B3LYP predicts that SiS2 in P21/c (+1.5% biaxial strain in the (100) plane) has a theoretical smallest direct gap of 4.680 eV.
B3LYP predicts that strontium titanium trioxide in #160 has a theoretical smallest direct gap of 4.123 eV. Measurements on SrTiO3 (cubic perovskite) find a smallest direct gap of 3.75 eV (Γ-Γ).